Crystal & Case & Functional & Remark & net Bader charge of the tungsten atom in the ground state [e] & Bader atomic charge q(W) in the core-hole final state, hole charge counted [e] & Initial-state W 4f7/2 CLS range over like atoms (max − min) [eV] \\
\hline
bare W(110) surface & surface W atom (bonded to 10 W, and to O of the adsorbate; level with the adsorbate-free surface's top heavy atom; one of 4 alike) beside reacted H2O2 (split into 2 × OH (on W)), at a coverage of 0.88/nm² & r²SCAN on r²SCAN+rVV10 geometries & other products may be lower & 0.20 & -0.36 & 0.17 \\